Computed values

r2SCAN on HSE06 geometries run on bixbyite indium(III) oxide, substitutional cadmium impurity at the indium site, charge 0, spin 1/2, on the In site with 6 O at a mean 2.19 Å, about C2 symmetry, nucleus: In with 6 O at 2.13 to 2.24 Å, 2.24 Å from the atom with the most spin, mean of 2 alike (remark: the isotropic part lacks core polarization) finished: indium-115 isotropic HFC constant = -66.9 MHz, axial hyperfine parameter b for indium-115 (with A∥ = a + 2b) = 0.36 MHz